Computed values

| crystal | space group | case | method | remark | result |
|---|---|---|---|---|---|
| W2La5O12 | #12 | - | r2SCAN+U | - | volume 15.4 Å³ per atom |
| ZnThAsN | #129 | - | DFT (r2SCAN) | - | volume 18.9 Å³ per atom |
| Mo6C5 (0001) surface | #194 | - | DFT (r2SCAN) | - | surface energy 2.52 J/m² |
| Ti4Ba4Ge5O22 | #12 | vanadium at the germanium position | r2SCAN, against HSE06's band edges | - | defect's donor level, below the conduction-band bottom 1.03 eV; depth of V's deepest level 1.03 eV |
| CoTc3 (10-10) surface | #194 | - | RPBE | - | adsorption energy of whole N2 in RPBE -0.61 eV |
| Ta9Na8N18 (2 2 -1) surface | #12 | - | DFT (r2SCAN) | - | surface energy 0.97 J/m² |
| Be2GaGeSiN5 | Cmc21 | - | DFT (r2SCAN) | - | shear modulus 152 GPa; Young's modulus 370 GPa |
| Tl2Ge4S5 | #14 | - | vdW-DF3-opt2 | - | net magnetic moment 0.00 μB per atom |
| Pa2GeO6 | P-1 | - | DFT (r2SCAN) | - | formation energy -3.19 eV per atom |
| Ba3SrC6 | P1 | - | r2SCAN+rVV10 | - | density 4.86 g/cm³; energy above competing phases 14 meV/atom; cohesive energy 5.64 eV/atom |
| KInS3H3 | #148 | - | hybrid DFT (HSE06) | - | calculated band gap 3.73 eV |
| Al4GaIn3As8 | #81 | - | DFT (r2SCAN) | - | density 4.70 g/cm³; energy above competing phases 9 meV/atom; cohesive energy 3.46 eV/atom |
| AlGa2Zr | #123 | - | DFT (r2SCAN) | - | shear modulus 44 GPa; Young's modulus 117 GPa |
| BiGaO4 | Cmmm | - | hybrid DFT (HSE06) | - | formation energy -1.17 eV per atom |
| Ra2PdHO2 | Immm | (001) surface | r2SCAN+rVV10 | - | surface energy 0.66 J/m² |
| AlGa3O6 | #141 | ion: Cu, by: interstitial, directions: 1 | HSE06 (on a learned potential's structures, which DFT didn't relax again where its forces were small, with any size correction from that potential's own relaxations, and in HSE06's lattice) | here with no correction for the supercell's size | migration barrier for interstitial Cu along the easiest path, by HSE06 5.06 eV |